Calculated properties

- TiAl3-type NbGa₃, +1.5% biaxial strain parallel to (001): DFT-PBEsol density of states within about 0.2 eV of the Fermi level 0.163 states/eV per atom, mean Fermi velocity 3.361 10⁵ m/s, Drude plasma energy (mean over directions) 2.223 eV, Drude plasma energy (in the basal plane) 2.183 eV, Drude plasma energy (along c) 2.302 eV, resistivity times mean free path, ρλ (mean over directions) 46.25 10⁻¹⁶ Ω m²
- cubic TaNb₂ (space group No. 227), with the lattice vectors of TaV₂: DFT (r2SCAN) density of states within about 0.2 eV of the Fermi level 0.480 states/eV per atom, Drude plasma energy (mean over directions) 5.216 eV, resistivity times mean free path, ρλ (mean over directions) 12.14 10⁻¹⁶ Ω m²